Computed values

1. neutral Mn atom interacting with a neutral Pd atom in vacuum, lowest electronic state found, relative to the separate atoms: scalar-relativistic MP2 (remark: not checked against measurements) E_int at R = 1.3 Å 25.95 eV, E_int at R = 1.5 Å 11.29 eV, E_int at R = 1.8 Å 1.310 eV, E_int at R = 2 Å -0.790 eV
2. an isolated pair of neutral Mn atoms, lowest electronic state found, relative to the separate atoms: scalar-relativistic r2SCAN (remark: not checked against measurements) E_int at R = 0.2 Å 11456.8 eV, E_int at R = 0.25 Å 6953.6 eV, E_int at R = 0.3 Å 4449.3 eV, E_int at R = 0.35 Å 3002.1 eV, E_int at R = 0.4 Å 2122.0 eV, E_int at R = 0.45 Å 1536.8 eV
3. neutral Ne atom interacting with a neutral Rh atom in vacuum, lowest electronic state found, relative to the separate atoms: scalar-relativistic PBE0 (remark: not checked against measurements) E_int at R = 0.2 Å 8430.7 eV, E_int at R = 0.25 Å 5198.5 eV, E_int at R = 0.3 Å 3384.4 eV, E_int at R = 0.35 Å 2321.0 eV, E_int at R = 0.4 Å 1661.6 eV, E_int at R = 0.45 Å 1217.2 eV
4. an isolated pair of neutral Mg and Ir atoms, lowest electronic state found, relative to the separate atoms: scalar-relativistic r2SCAN (remark: not checked against measurements; lacks spin-orbit coupling, which matters here) E_int at R = 0.9 Å 168.8 eV, E_int at R = 1 Å 106.0 eV, E_int at R = 1.1 Å 66.80 eV, E_int at R = 1.2 Å 42.52 eV, E_int at R = 1.3 Å 27.26 eV, E_int at R = 1.4 Å 17.48 eV
5. neutral B atom interacting with a neutral La atom in vacuum, lowest electronic state found, relative to the separate atoms: scalar-relativistic LDA (remark: not checked against measurements) E_int at R = 1.6 Å -0.537 eV, E_int at R = 1.8 Å -2.836 eV, E_int at R = 2 Å -3.505 eV
6. an isolated pair of neutral Cu and W atoms, lowest electronic state found, relative to the separate atoms: scalar-relativistic MP2 (remark: not checked against measurements; lacks spin-orbit coupling, which matters here) E_int at R = 2 Å -0.453 eV, E_int at R = 2.2 Å -1.387 eV
7. an isolated pair of neutral I and Tl atoms, lowest electronic state found, relative to the separate atoms: scalar-relativistic ωB97M-V (remark: not checked against measurements) E_int at R = 0.4 Å 9118.4 eV, E_int at R = 0.45 Å 6405.4 eV, E_int at R = 0.5 Å 4659.8 eV, E_int at R = 0.6 Å 2625.1 eV, E_int at R = 0.7 Å 1530.2 eV, E_int at R = 0.8 Å 932.8 eV
8. an isolated pair of neutral F and Sr atoms, lowest electronic state found, relative to the separate atoms: scalar-relativistic LDA (remark: not checked against measurements) E_int at R = 0.45 Å 956.1 eV, E_int at R = 0.5 Å 713.8 eV, E_int at R = 0.6 Å 414.4 eV, E_int at R = 0.7 Å 240.2 eV, E_int at R = 0.8 Å 138.7 eV, E_int at R = 0.9 Å 80.79 eV
9. an isolated pair of neutral Ge and Ba atoms, lowest electronic state found, relative to the separate atoms: scalar-relativistic r2SCAN (remark: not checked against measurements) E_int at R = 0.3 Å 10435.7 eV, E_int at R = 0.35 Å 7076.0 eV, E_int at R = 0.4 Å 4915.3 eV, E_int at R = 0.45 Å 3452.5 eV, E_int at R = 0.5 Å 2506.0 eV, E_int at R = 0.6 Å 1416.8 eV
10. neutral He atom interacting with a neutral Sb atom in vacuum, lowest electronic state found, relative to the separate atoms: scalar-relativistic ωB97M-V (remark: not checked against measurements) E_int at R = 1.4 Å 4.944 eV, E_int at R = 1.5 Å 3.650 eV, E_int at R = 1.6 Å 2.822 eV, E_int at R = 1.8 Å 1.945 eV, E_int at R = 2 Å 1.424 eV, E_int at R = 2.2 Å 0.814 eV
11. neutral Si atom interacting with a neutral Ru atom in vacuum, lowest electronic state found, relative to the separate atoms: scalar-relativistic CCSD(T) (remark: not checked against measurements) E_int at R = 1.1 Å 59.06 eV, E_int at R = 1.2 Å 35.21 eV, E_int at R = 1.3 Å 20.54 eV, E_int at R = 1.4 Å 11.34 eV, E_int at R = 1.5 Å 5.457 eV, E_int at R = 1.6 Å 1.469 eV
12. neutral Mg atom interacting with a neutral Hf atom in vacuum, lowest electronic state found, relative to the separate atoms: scalar-relativistic LDA (remark: not checked against measurements; lacks spin-orbit coupling, which matters here) E_int at R = 1.5 Å 14.65 eV, E_int at R = 1.6 Å 10.31 eV, E_int at R = 1.8 Å 5.477 eV, E_int at R = 2 Å 2.721 eV, E_int at R = 2.2 Å 0.889 eV, E_int at R = 2.4 Å -0.088 eV
13. an isolated pair of neutral K and Xe atoms, lowest electronic state found, relative to the separate atoms: scalar-relativistic LDA (remark: not checked against measurements) E_int at R = 0.25 Å 10486.5 eV, E_int at R = 0.3 Å 6849.3 eV, E_int at R = 0.35 Å 4620.3 eV, E_int at R = 0.4 Å 3249.0 eV, E_int at R = 0.45 Å 2368.9 eV, E_int at R = 0.5 Å 1778.2 eV
14. neutral Na atom interacting with a neutral Nb atom in vacuum, lowest electronic state found, relative to the separate atoms: scalar-relativistic LDA (remark: not checked against measurements) E_int at R = 1.8 Å 3.043 eV, E_int at R = 2 Å 1.249 eV, E_int at R = 2.2 Å 0.040 eV, E_int at R = 2.4 Å -0.648 eV, E_int at R = 2.6 Å -1.003 eV
15. neutral Be atom interacting with a neutral Ti atom in vacuum, lowest electronic state found, relative to the separate atoms: scalar-relativistic CCSD(T) (remark: not checked against measurements) E_int at R = 0.07 Å 11171.1 eV, E_int at R = 0.1 Å 6605.2 eV, E_int at R = 0.125 Å 4654.3 eV, E_int at R = 0.15 Å 3452.1 eV, E_int at R = 0.2 Å 2073.4 eV, E_int at R = 0.25 Å 1322.5 eV
16. neutral Kr atom interacting with a neutral Pt atom in vacuum, lowest electronic state found, relative to the separate atoms: scalar-relativistic r2SCAN (remark: not checked against measurements) E_int at R = 0.8 Å 606.8 eV, E_int at R = 0.9 Å 372.1 eV, E_int at R = 1 Å 229.8 eV
17. an isolated pair of neutral Ag and Ta atoms, lowest electronic state found, relative to the separate atoms: scalar-relativistic CCSD(T) (remark: not checked against measurements; lacks spin-orbit coupling, which matters here) E_int at R = 1.8 Å 6.375 eV, E_int at R = 2 Å 2.005 eV, E_int at R = 2.2 Å -0.123 eV, E_int at R = 2.4 Å -0.967 eV
18. neutral Cl atom interacting with a neutral V atom in vacuum, lowest electronic state found, relative to the separate atoms: scalar-relativistic Hartree-Fock (remark: not checked against measurements) E_int at R = 0.5 Å 839.7 eV, E_int at R = 0.6 Å 501.3 eV, E_int at R = 0.7 Å 310.7 eV, E_int at R = 0.8 Å 188.6 eV, E_int at R = 0.9 Å 116.8 eV, E_int at R = 1 Å 75.06 eV
19. neutral Li atom interacting with a neutral N atom in vacuum, lowest electronic state found, relative to the separate atoms: scalar-relativistic CCSD(T) (remark: not checked against measurements) E_int at R = 0.05 Å 4503.2 eV, E_int at R = 0.07 Å 2905.8 eV, E_int at R = 0.1 Å 1773.4 eV, E_int at R = 0.125 Å 1275.2 eV, E_int at R = 0.15 Å 956.7 eV, E_int at R = 0.2 Å 578.0 eV
20. neutral N atom interacting with a neutral Sb atom in vacuum, lowest electronic state found, relative to the separate atoms: scalar-relativistic LDA (remark: not checked against measurements) E_int at R = 0.45 Å 1008.0 eV, E_int at R = 0.5 Å 747.1 eV, E_int at R = 0.6 Å 420.2 eV, E_int at R = 0.7 Å 246.6 eV, E_int at R = 0.8 Å 151.1 eV, E_int at R = 0.9 Å 95.53 eV
21. an isolated pair of neutral S and Cd atoms, lowest electronic state found, relative to the separate atoms: scalar-relativistic Hartree-Fock (remark: not checked against measurements) E_int at R = 0.6 Å 826.0 eV, E_int at R = 0.7 Å 504.0 eV, E_int at R = 0.8 Å 301.1 eV, E_int at R = 0.9 Å 182.6 eV, E_int at R = 1 Å 114.4 eV, E_int at R = 1.1 Å 74.05 eV
22. neutral Kr atom interacting with a neutral Pb atom in vacuum, lowest electronic state found, relative to the separate atoms: scalar-relativistic LDA (remark: not checked against measurements; lacks spin-orbit coupling, which matters here) E_int at R = 1.1 Å 173.6 eV, E_int at R = 1.2 Å 115.9 eV, E_int at R = 1.3 Å 78.67 eV, E_int at R = 1.4 Å 53.98 eV, E_int at R = 1.5 Å 37.25 eV, E_int at R = 1.6 Å 25.75 eV
23. an isolated pair of neutral Ar and Ru atoms, lowest electronic state found, relative to the separate atoms: scalar-relativistic MP2 (remark: not checked against measurements) E_int at R = 1.3 Å 30.94 eV, E_int at R = 1.4 Å 20.55 eV, E_int at R = 1.5 Å 13.70 eV, E_int at R = 1.6 Å 9.040 eV, E_int at R = 1.8 Å 4.016 eV, E_int at R = 2 Å 1.681 eV
24. neutral Te atom interacting with a neutral Ba atom in vacuum, lowest electronic state found, relative to the separate atoms: scalar-relativistic Hartree-Fock (remark: not checked against measurements) E_int at R = 0.35 Å 10329.6 eV, E_int at R = 0.4 Å 7212.6 eV, E_int at R = 0.45 Å 5173.8 eV, E_int at R = 0.5 Å 3801.7 eV, E_int at R = 0.6 Å 2108.4 eV, E_int at R = 0.7 Å 1278.0 eV